First-principles data

## TiN (100), bare, MoCl5 adsorbed on a full inhibitor layer of pivalic acid (bound by tBuCOOH → C5H9O2* + ½ H2; 3.9 per nm²), less one molecule per cell,, supercell area 1.78 nm², p_gas = 10 Pa
transition-state theory on optB88-vdW//r²SCAN+rVV10 results
remark: not checked against measurements; each molecule is taken to wait as the bound ion; the adsorbed precursor is ionized, so this holds only at about one per cell; with estimated vibrations
log10 of the equilibrium fractional coverage by the intact molecule at 400 °C, ignoring reactions: -2.3

## dissociation of adsorbed CH3C(C)CHC(CH2)CH2 into adsorbed CH3C(C)CC(CH2)CH2 and H on Ru(10-15)
r²SCAN+rVV10//rev-vdW-DF2 results
remark: the same calculation in rev-vdW-DF2 missed its lab check
activation energy (E_a) relative to the adsorbed reactant state: 0.75 eV

## WO3 (P21/c), interstitial K, with the pure elements as reservoirs
HSE06 results
remark: a lower state may be missing; not checked against measurements
defect formation energy at mid-gap: -2.91 eV
lowest-formation-energy charge state at midgap: 1 e
formation energy E_f of the defect with charge +1 for a Fermi level at the top of the valence band: -4.47 eV
formation energy E_f of the defect with charge 0 for a Fermi level at the top of the valence band: -1.50 eV

## gaseous GeF3, name: trifluorogermyl radical
ωB97M-V without VV10//ωB97X-D3(BJ) results
remark: not checked against measurements
static isotropic electronic polarizability α_iso: 4.41 Å^3

## SiO2/4H-SiC structure with polar interfaces, added Si atom (bonded to 4 Si at 2.15 to 2.16 Å; 6.4 Å into the 4H-SiC from the interface at the Si face (0001) of 4H-SiC) at Si on C's site (charge 0; 6.4 Å into the 4H-SiC from the interface at the Si face (0001) of 4H-SiC) in a stack
r²SCAN ΔSCF on HSE06 geometries results
remark: atoms' shifts narrowly missed their lab check; one small model of the interface; the frozen core made Si's shifts 12% too large in test molecules
Si 2p binding energy shift with respect to the average in the interior of defect-free 4H-SiC: -3.15 eV

## Be (beryllium) (P63/mmc), (01-12)-oriented surface, 15.8 Å slab model cut between planes separated by 0.44 Å, atomic positions optimized in a (1×1) cell
r²SCAN results
electron work function: 4.94 eV
experimental value: Be (hcp, P63/mmc): work function 4.98 eV

## monoclinic hafnia (P21/c), N_O–Vac_O, ground-state configuration along the migration path
r²SCAN results
remark: a rival form or path lies close; not checked against measurements
defect relaxation volume in charge state +1 at E_F = E_VBM: 0.8 Å^3
trace of the relaxation volume tensor for q = +1, E_F at the CBM: 1.7 Å^3

## methylated amorphous SiO2 (a model of SiOCH), with 2.8 Si-CH3 and 1.4 OH per nm², inhibitor layer of benzoic acid (bound by PhCOOH + OH* → C7H5O2* + H2O), 1.45 nm² cell
HSE06-D3(BJ)//r²SCAN+rVV10 results
remark: r2SCAN+rVV10 missed its lab check on layers' densities and losses; another form might fill its gaps; one patch of a glass that a learned potential made; the slab may have a lower form; this layer may not form
saturation coverage, until sites run out or further molecules gain over 0.6 eV less than the first: 0.7 molecules per nm²

## surface reaction Mo(CO)6(ads) + O(ads) → Mo(CO)5(ads) + CO2(ads) on Mo(111)
RPBE//rev-vdW-DF2 results
remark: a lower minimum lies just before the saddle
activation energy E_a (reference: reactants adsorbed separately): 1.26 eV

## zinc-blende Ge0.5Si0.5, vacancy on Ge's site, ordered model, q = +2, n_def = 1×10²⁰ cm⁻³, without phonon-carrier scattering
HSE06 (partly with r²SCAN force constants) + T-matrix and Boltzmann transport results
remark: the same calculation in r2SCAN missed its lab check on dopants that give free carriers; from a small supercell, whose images affect the defect strongly; the real, disordered material conducts heat much less well; a lower structure may have been missed; this charge state may not be the stable one; rough, as an atom is too loosely held to be harmonic
κ_lat(200 K): 28.7 W/m·K
κ_lat(400 K): 19.4 W/m·K
κ_lat(600 K): 15.7 W/m·K

## near-interface Si dangling bond backed by three C, Al2O3 on 4H-SiC(0001), 0.9 Å into the 4H-SiC from interface 1, the Si face, (0001), of 4H-SiC against Al2O3, total charge 0, reaction: Si• + H2 → Si-H + H
r²SCAN+rVV10 results
remark: one path at one site in one model; a doubtful saddle; no saddle lies above both ends; the H2 is bound to the site; the same calculation in HSE06 missed its lab check
activation energy of the forward reaction: 0.23 eV

## O on N's site in a stack of amorphous Al2O3 between TiN(001) electrodes with 5.2 more O per nm², interface 1, electrode-side interfacial plane, coordination 5 Ti, 8.6×10^13 cm^-2
LAK results
remark: one site in one model
atoms-in-molecules (AIM) net charge on the oxygen atom: -1.40 e

## substitutional As at a site 5.2 Å below the Rh(110) surface
BEEF-vdW on rescaled rev-vdW-DF2 geometries results
remark: the same calculation in rev-vdW-DF2 missed its lab check on pure metals
substitution energy of As for Rh (As referenced to gas-phase AsH3 minus 3/2 H2, Rh to solid Rh): -0.94 eV

## gas-phase reaction LaH3 + H2O → LaH2(OH) + H2
PBE0-D3(BJ) results
size of the imaginary frequency along the reaction coordinate at the transition state: 593 cm-1
r‡(O···H), breaking: 1.124 Å
r‡(La···H), breaking: 2.267 Å
H-H distance of the forming bond at the TS: 1.184 Å
internuclear distance of the partially formed La-O bond in the activated complex: 2.394 Å

## gaseous YCp2(NiPr2)
PBE0-D3(BJ) results
shortest Y-C bond in the coordination sphere of the central atom: 2.647 Å
largest Y-C separation between central Y and a ligand C: 2.674 Å
Y-N bond distance, center to ligand: 2.183 Å
intrinsic atomic orbital charge on the central Y: 1.24 e
Bader charge of the central Y atom: 2.01 e

## adsorbed RuH2(PF3)3 on the Ru/Si-terminated (110) surface of CsCl-type RuSi
rev-vdW-DF2 results
remark: this method missed its lab check
formation energy ΔE_f with respect to solid ruthenium and gaseous HF, PH3 and H2: -7.79 eV

## melt-quenched amorphous InGaZnO4 (quench rate 270 K/ps), In atom (bonded to 4 O; to 5 O without the defect; 2.65 Å from the defect) at an O vacancy (charge +2; the missing O was bonded to 2 In and 1 Ga; nearest metals In at 2.6 Å, In at 2.6 Å, Zn at 2.8 Å, In at 2.9 Å and Ga at 3.1 Å)
r²SCAN results
remark: such values missed their lab check, which had only other elements; a learned potential made the glass
C_Q(¹¹⁵In): 535 MHz
asymmetry parameter η of the electric field gradient tensor: 0.04

## outward diffusive transport of H at the mixed Al–Ni termination of NiAl(110), the most weakly bound atom of an adsorbed layer of 10.0 H atoms/nm² (7 per cell), with the others left on the surface, from its most stable site up to 2.15 Å deep to that on the surface, no tunneling
RPBE + harmonic transition-state theory on rescaled rev-vdW-DF2 geometries and vibrations results
remark: not checked against measurements
log10 of the rate coefficient in 1/s at 200 °C: 8.3
log10 of the rate coefficient in 1/s at 300 °C: 9.2
log10 of the rate coefficient in 1/s at 400 °C: 9.7

## baddeleyite (zirconium dioxide), Vac_Zr center, total spin moment of 1 μB in the -1 charge state and 0 μB in the -2 charge state, with a metastable structure in the -1 charge state
HISS + one-dimensional multiphonon theory with HSE06 coupling results
remark: one charge is never the lowest (negative U); depends on where the coupling is taken; such values missed their lab check badly, and real capture can be far faster
direct multiphonon electron capture cross-section at 300 K, charge state -1: 2.2e-23 cm²

## short-circuited Pt(111)/wurtzite Al0.67Sc0.33N(0001)/Pt(111) capacitor, 8 cation planes thick, ordered alloy with zigzag chains of the rarer cation, fcc Pt strained to fit the film, abrupt single-domain model, with 1/3 H added for each outermost cation at its top interface, polarized toward the top interface
spin-polarized r²SCAN+rVV10 on geometries relaxed without spin results
remark: not checked against measurements; includes any change in the interface's reconstruction
energy change from the stoichiometric interface (relative to H2 at 0 K, uncorrected): -0.18 eV per H added

## free pair of neutral sodium and vanadium atoms, for the lowest-energy unrestricted determinant found
scalar-relativistic MP2 results
remark: unlike r2SCAN's
difference between the numbers of majority- and minority-spin electrons at 0.9 Å: 0.00

## t-Hf0.5Zr0.5O2 (101) slab in vacuum (P42/nmc, 5 cation layers), orientation given for a 3.6 Å × 3.6 Å × 5.2 Å cell, alternating hafnium and zirconium planes, biaxial strain ε = -3%, bare surfaces
one-shot HSE06 on r²SCAN+rVV10 orbitals and geometries results
remark: not checked against measurements; the k-mesh can miss a band edge
ionization potential E_vac − E_VBM at the positively polarized surface: 7.65 eV
E_vac − E_VBM at the negative polar surface: 8.21 eV
electron affinity (EA) on the face with positive polarisation charge: 2.19 eV
EA (negative polar face): 2.75 eV
calculated band-gap energy (counting any surface states): 5.45 eV

## initially bare anatase TiO2(101), after replacing 3.4 O per nm² by 2 Br each, 1.16 nm² cell
r²SCAN+rVV10 results
remark: from a provisional projection
mean Br-Ti ICOHP for added bromine bonded to 2 Ti: -2.69 eV
average covalent bond order ICOBI between Br and Ti for newly added Br bonded to 2 Ti: 0.54

## diamond cubic Si (Fd-3m), S on Si's site next to S on Si's site, charge +2, atom: S with 3 Si at 2.29 Å, part of the defect
r²SCAN ΔSCF results
remark: such values missed their lab check, which had only other elements; one k-point can split like atoms by about 0.3 eV
S 2p BE shift due to initial-state effects, relative to the S-on-Si defect at q = 0: 0.19 eV